{"formula": "Ru(10-10) (P63/mmc)/RbHoS2(10-14) (R-3m) Schottky contact, fit 2", "xc": "r2SCAN+rVV10 with HSE06 band edges", "remark": "this method failed a lab check: a barrier's change between two metals on one substrate; 4f levels left out", "electron barrier [eV]": 0.972, "hole barrier [eV]": 2.18}
{"formula": "PbBi2Te4 on WSi2N4", "xc": "HSE06 with r2SCAN's spin-orbit shift", "theoretical lower sheet's gap [eV]": 2.73}
{"formula": "Fm-3m Cu(110) on P4/mmm MnPd(110), fit 2", "xc": "r2SCAN+rVV10", "work of separation [J/m²]": 3.07, "shortest distance across [Å]": 2.39, "contact potential [eV]": 0.358}
{"formula": "TeO3(01-12) (R-3c) on a TlCl(110) (Pm-3m) substrate", "xc": "r2SCAN+rVV10 with HSE06 band edges", "valence offset (film less substrate) [eV]": -2.63, "conduction offset (film less substrate) [eV]": -1.75}
{"formula": "K3Bi(10-11) (P63/mmc)/Ga2O3(100) (C2/m) stack", "xc": "r2SCAN+rVV10", "work of separation [J/m²]": 0.631, "shortest distance across [Å]": 2.85, "interface dipole [eV]": -2.07}
{"formula": "Ge(110) (Fd-3m) on a UO3(110) (Pm-3m) substrate", "xc": "r2SCAN+rVV10 with HSE06 band edges", "valence offset (film less substrate) [eV]": 2.04, "conduction offset (film less substrate) [eV]": 0.371}
{"formula": "2D heterostructure MgAl2S4/ZrS3", "xc": "r2SCAN+rVV10 with HSE06 band edges", "remark": "this method failed a lab check: barrier for holes", "hole barrier from the lower sheet into the upper [eV]": -0.680}
{"formula": "ThN(111) (Fm-3m)/PbO(100) (Pbcm) stack", "xc": "r2SCAN+rVV10", "shortest distance across [Å]": 2.35, "interface dipole [eV]": 0.951}
{"formula": "Ta(110)–WS2 monolayer interface", "xc": "r2SCAN+rVV10 with HSE06 band edges", "remark": "this method failed a lab check: a barrier's change between two contacts, against spectra", "electron barrier [eV]": 0.828, "hole barrier [eV]": 1.24}
{"formula": "PrCd(110) (Pm-3m)/BeF2(01-11) (P3121) stack, fit 2", "xc": "r2SCAN+rVV10", "shortest distance across [Å]": 2.39, "interface dipole [eV]": -0.904}
{"formula": "Al(110) (Fm-3m)/Sr2Ta2O7(010) (Cmcm) stack", "xc": "r2SCAN+rVV10", "remark": "this method failed a lab check: work of separation", "work of separation [J/m²]": 1.36}
{"formula": "HfTe2(0001) (P-3m1)/ZnP2(001) (P43212) Schottky contact", "xc": "r2SCAN+rVV10 with HSE06 band edges", "remark": "this method failed a lab check: a barrier's change between two metals on one substrate", "electron barrier [eV]": 1.66, "hole barrier [eV]": 0.465}